Relaxed structures from a DFT study of Mg on Si's site next to P on Si's site in SiC (P63mc); 4H polytype

They can include metastable forms, forms that only their symmetry keeps from distorting, and reference structures, such as a clean host or a free molecule. Many lattices were held, and may come from another functional. Learned potentials proposed many of the starting structures, and made any amorphous part.

A supercell with the defect (48 C, 1 Mg, 1 P and 46 Si atoms, charge -1), relaxed in r2SCAN:
96
Lattice="9.2337 5.3311 0 -9.2337 5.3311 0 0 5.3311 10.0772" pbc="T T T"
Si 4.602 2.667 0.009
Si 3.083 5.321 -0.001
Si -1.525 7.99 0
Si 1.544 7.997 0.002
C 6.159 5.326 1.822
C 1.539 2.665 1.889
C -6.157 5.33 1.886
C -3.077 5.33 1.887
C 0.002 5.332 1.887
C 3.08 5.33 1.888
C -4.616 7.993 1.895
C -1.537 7.992 1.89
C 1.54 7.995 1.896
C 4.619 7.995 1.885
C 0.001 10.662 1.89
C -1.534 2.666 2.059
Si -0.014 1.791 2.534
Si -4.612 4.441 2.512
Si -1.535 4.422 2.528
Si 1.534 4.438 2.517
Si 4.611 4.435 2.508
Si -6.164 7.106 2.517
Si -3.075 7.098 2.519
Si 0.004 7.099 2.522
Si 3.084 7.11 2.517
Si 6.178 7.134 2.518
Si -1.524 9.766 2.512
Si 1.54 9.774 2.519
C 1.541 4.441 4.415
C -1.537 4.463 4.433
C -6.154 7.104 4.411
C -3.076 7.109 4.414
C 0 7.111 4.417
C 3.079 7.104 4.41
C 6.138 7.092 4.419
C -4.611 9.773 4.403
C -1.543 9.776 4.407
C 1.542 9.771 4.414
C 4.617 9.769 4.409
C 0.02 12.432 4.434
Si -3.078 5.332 5.031
Si 0 5.335 5.046
Si 3.079 5.33 5.037
Si -7.692 7.994 5.045
Si -4.618 7.992 5.032
Si 1.542 7.994 5.036
Si 4.616 7.992 5.039
Si 7.696 7.999 5.019
Si -3.08 10.666 5.042
Si 0.004 10.668 5.041
Si 3.079 10.66 5.038
Si -1.539 7.997 5.057
C 0.004 5.331 6.928
C -4.625 7.989 6.914
C 1.548 7.991 6.911
C 4.616 8 6.929
C -6.152 10.661 6.928
C -3.078 10.669 6.913
C -0.002 10.669 6.915
C 3.077 10.662 6.932
C 6.143 10.658 6.908
C -1.543 13.333 6.926
C 1.541 13.331 6.928
C -1.54 7.995 6.951
Si 6.152 8.892 7.546
Si 4.624 11.548 7.542
Si -1.554 6.196 7.562
Si 1.535 6.224 7.556
Si -6.156 8.884 7.564
Si -3.1 8.901 7.575
Si 0.023 8.899 7.576
Si 3.074 8.883 7.564
Si -4.614 11.554 7.561
Si -1.54 11.551 7.552
Si 1.537 11.555 7.562
Si 0.001 14.216 7.561
C -1.597 6.003 9.408
C -3.239 8.986 9.384
C 0.163 8.982 9.383
C -1.542 11.559 9.447
C 1.518 6.223 9.451
C -6.178 8.881 9.457
C 3.104 8.888 9.458
C 6.138 8.909 9.478
C 4.676 11.52 9.467
C -4.631 11.588 9.455
C 1.573 11.581 9.456
C 0.012 14.191 9.458
Mg -1.539 8.009 10.05
Si -4.603 8.032 10.066
Si 1.535 8.022 10.061
P 6.181 10.64 10.052
Si -6.162 10.667 10.068
Si -3.097 10.657 10.059
Si 0.026 10.657 10.058
Si -0.018 15.967 10.072

A supercell with the defect (48 C, 1 Mg, 1 P and 46 Si atoms, charge -1), relaxed in HSE06:
96
Lattice="9.2337 5.3311 0 -9.2337 5.3311 0 0 5.3311 10.0772" pbc="T T T"
Si 4.602 2.668 0.009
Si 3.083 5.321 -0.001
Si -1.525 7.991 0
Si 1.544 7.998 0.002
C 6.159 5.326 1.819
C 1.54 2.665 1.889
C -6.157 5.33 1.886
C -3.076 5.33 1.887
C 0.002 5.332 1.887
C 3.08 5.33 1.888
C -4.616 7.993 1.896
C -1.537 7.993 1.89
C 1.54 7.995 1.896
C 4.618 7.995 1.885
C 0.002 10.662 1.89
C -1.534 2.665 2.064
Si -0.013 1.79 2.535
Si -4.612 4.441 2.512
Si -1.535 4.424 2.53
Si 1.534 4.438 2.516
Si 4.611 4.436 2.508
Si -6.164 7.106 2.517
Si -3.075 7.098 2.519
Si 0.004 7.099 2.522
Si 3.084 7.109 2.517
Si 6.177 7.133 2.519
Si -1.524 9.767 2.511
Si 1.54 9.774 2.519
C 1.541 4.441 4.415
C -1.537 4.464 4.434
C -6.154 7.103 4.411
C -3.076 7.109 4.414
C 0 7.111 4.417
C 3.079 7.104 4.41
C 6.138 7.091 4.419
C -4.611 9.772 4.403
C -1.544 9.776 4.406
C 1.542 9.771 4.414
C 4.617 9.769 4.409
C 0.021 12.431 4.435
Si -3.079 5.332 5.031
Si 0 5.335 5.045
Si 3.079 5.33 5.037
Si -7.691 7.994 5.045
Si -4.618 7.992 5.032
Si 1.542 7.994 5.035
Si 4.615 7.991 5.039
Si 7.695 7.998 5.016
Si -3.08 10.665 5.042
Si 0.004 10.667 5.04
Si 3.079 10.66 5.038
Si -1.539 7.996 5.056
C 0.004 5.331 6.928
C -4.625 7.989 6.914
C -1.54 7.995 6.95
C 1.548 7.991 6.91
C 4.616 8 6.93
C -6.152 10.661 6.928
C -3.078 10.669 6.913
C -0.002 10.669 6.915
C 3.077 10.662 6.933
C 6.142 10.658 6.908
C -1.543 13.332 6.925
C 1.541 13.331 6.929
Si 6.153 8.892 7.547
Si 4.624 11.549 7.543
Si -1.554 6.195 7.561
Si 1.536 6.224 7.557
Si -6.156 8.884 7.564
Si -3.1 8.901 7.573
Si 0.023 8.899 7.574
Si 3.074 8.883 7.564
Si -4.614 11.554 7.561
Si -1.54 11.551 7.552
Si 1.536 11.555 7.562
Si 0 14.216 7.561
C -1.599 6 9.407
C -3.242 8.988 9.382
C 0.166 8.984 9.382
C -1.542 11.56 9.447
C 1.518 6.223 9.451
C -6.178 8.881 9.457
C 3.105 8.888 9.458
C 6.137 8.911 9.478
C 4.677 11.518 9.468
C -4.631 11.588 9.455
C 1.573 11.581 9.456
C 0.012 14.191 9.457
Si -4.605 8.031 10.066
Mg -1.538 8.009 10.051
Si 1.537 8.022 10.061
P 6.179 10.639 10.051
Si -6.161 10.667 10.068
Si -3.098 10.658 10.059
Si 0.027 10.659 10.057
Si -0.018 15.967 10.071

A supercell with the defect (48 C, 1 Mg, 1 P and 46 Si atoms, charge -1), relaxed in PBEsol:
96
Lattice="9.2337 5.3311 0 -9.2337 5.3311 0 0 5.3311 10.0772" pbc="T T T"
Si 4.603 2.668 0.01
Si 3.082 5.321 -0.001
Si -1.526 7.993 0
Si 1.543 7.998 0.003
C 6.158 5.326 1.818
C 1.54 2.664 1.889
C -6.156 5.33 1.886
C -3.076 5.33 1.887
C 0.001 5.333 1.886
C 3.079 5.33 1.889
C -4.616 7.992 1.896
C -1.538 7.993 1.889
C 1.54 7.995 1.896
C 4.618 7.994 1.885
C 0.003 10.662 1.89
C -1.534 2.665 2.061
Si -0.011 1.789 2.534
Si -4.612 4.44 2.512
Si -1.535 4.426 2.529
Si 1.534 4.438 2.517
Si 4.612 4.436 2.509
Si -6.163 7.106 2.518
Si -3.075 7.099 2.519
Si 0.003 7.1 2.522
Si 3.083 7.109 2.517
Si 6.175 7.131 2.518
Si -1.525 9.768 2.511
Si 1.54 9.774 2.52
C 1.541 4.441 4.415
C -1.536 4.464 4.432
C -6.154 7.103 4.411
C -3.075 7.11 4.413
C 0 7.111 4.416
C 3.079 7.103 4.41
C 6.137 7.091 4.418
C -4.611 9.772 4.403
C -1.544 9.776 4.405
C 1.542 9.771 4.414
C 4.617 9.768 4.409
C 0.021 12.431 4.434
Si -3.079 5.332 5.031
Si 0.001 5.336 5.046
Si 3.079 5.33 5.037
Si -7.691 7.994 5.046
Si -4.618 7.992 5.032
Si 1.543 7.994 5.035
Si 4.615 7.992 5.04
Si 7.695 7.999 5.014
Si -3.08 10.665 5.042
Si 0.003 10.667 5.04
Si 3.08 10.66 5.039
Si -1.539 7.997 5.055
C 0.004 5.332 6.929
C -4.624 7.989 6.914
C -1.54 7.995 6.948
C 1.547 7.991 6.91
C 4.615 8 6.93
C -6.151 10.66 6.929
C -3.077 10.669 6.914
C -0.003 10.668 6.914
C 3.076 10.662 6.933
C 6.142 10.658 6.908
C -1.543 13.333 6.923
C 1.541 13.331 6.93
Si 6.153 8.892 7.548
Si 4.623 11.549 7.545
Si -1.554 6.197 7.559
Si 1.536 6.224 7.557
Si -6.156 8.884 7.565
Si -3.099 8.901 7.571
Si 0.022 8.898 7.572
Si 3.073 8.883 7.565
Si -4.614 11.553 7.562
Si -1.54 11.551 7.551
Si 1.535 11.555 7.562
Si 0 14.217 7.561
C -1.599 6.003 9.408
C -3.24 8.986 9.383
C 0.164 8.983 9.382
C -1.542 11.561 9.447
C 1.52 6.223 9.452
C -6.177 8.88 9.457
C 3.103 8.888 9.459
C 6.137 8.911 9.479
C 4.676 11.517 9.469
C -4.63 11.588 9.455
C 1.573 11.581 9.456
C 0.011 14.192 9.457
Si -4.606 8.027 10.067
Mg -1.538 8.008 10.051
Si 1.538 8.019 10.063
P 6.178 10.639 10.052
Si -6.16 10.666 10.068
Si -3.096 10.66 10.06
Si 0.025 10.661 10.058
Si -0.016 15.968 10.072

A supercell with the defect (48 C, 1 Mg, 1 P and 46 Si atoms, charge -1), relaxed in RPBE:
96
Lattice="9.2337 5.3311 0 -9.2337 5.3311 0 0 5.3311 10.0772" pbc="T T T"
Si 4.603 2.667 0.01
Si -1.526 7.991 -0.001
Si 1.543 7.998 0.003
C 6.158 5.326 1.823
C 1.54 2.664 1.889
C -6.156 5.33 1.886
C -3.076 5.33 1.887
C 0.001 5.332 1.886
C 3.079 5.33 1.889
C -4.616 7.992 1.896
C -1.538 7.993 1.889
C 1.54 7.995 1.896
C 4.618 7.994 1.885
C 0.002 10.662 1.89
C -1.534 2.665 2.06
Si -0.012 1.789 2.535
Si -4.612 4.44 2.512
Si -1.535 4.425 2.529
Si 1.534 4.438 2.517
Si 4.611 4.436 2.51
Si -6.163 7.106 2.518
Si -3.075 7.099 2.52
Si 0.003 7.1 2.522
Si 3.083 7.109 2.517
Si 6.175 7.132 2.519
Si -1.525 9.767 2.512
Si 1.54 9.774 2.52
C 1.541 4.441 4.415
C -1.536 4.464 4.432
C -6.154 7.103 4.411
C -3.075 7.11 4.413
C 0 7.111 4.416
C 3.079 7.103 4.409
C 6.137 7.092 4.419
C -4.611 9.772 4.403
C -1.544 9.776 4.406
C 1.542 9.771 4.414
C 4.617 9.768 4.409
C 0.021 12.431 4.433
Si -3.079 5.333 5.03
Si 0.001 5.336 5.045
Si 3.079 5.33 5.037
Si -7.691 7.994 5.045
Si -4.618 7.992 5.032
Si 1.542 7.994 5.035
Si 4.615 7.992 5.04
Si 7.695 7.999 5.014
Si -3.08 10.665 5.042
Si 0.004 10.667 5.04
Si 3.08 10.66 5.039
Si -1.539 7.997 5.056
C 0.005 5.332 6.928
C -4.624 7.989 6.914
C -1.54 7.995 6.95
C 1.547 7.991 6.91
C 4.615 8 6.93
C -6.152 10.66 6.928
C -3.077 10.669 6.914
C -0.003 10.668 6.915
C 3.076 10.661 6.933
C 6.142 10.658 6.908
C -1.543 13.332 6.923
C 1.541 13.331 6.929
Si 6.153 8.892 7.547
Si 4.623 11.549 7.544
Si -1.554 6.197 7.559
Si 1.536 6.224 7.557
Si -6.156 8.884 7.565
Si -3.1 8.901 7.573
Si 0.022 8.898 7.573
Si 3.073 8.883 7.565
Si -4.614 11.553 7.562
Si -1.54 11.551 7.552
Si 1.535 11.555 7.562
Si 0 14.217 7.561
C -1.596 6.006 9.407
C -3.238 8.985 9.384
C 0.163 8.982 9.383
C -1.542 11.56 9.447
C 1.519 6.223 9.451
C -6.177 8.881 9.457
C 3.104 8.888 9.459
C 6.138 8.908 9.477
C 4.674 11.52 9.468
C -4.63 11.587 9.455
C 1.572 11.581 9.456
C 0.011 14.192 9.457
Si -4.605 8.029 10.066
Mg -1.538 8.009 10.051
Si 1.537 8.02 10.062
P 6.179 10.64 10.052
Si -6.16 10.666 10.068
Si -3.096 10.659 10.06
Si 0.025 10.66 10.058
Si 3.081 10.652 10.076
Si -0.016 15.968 10.072
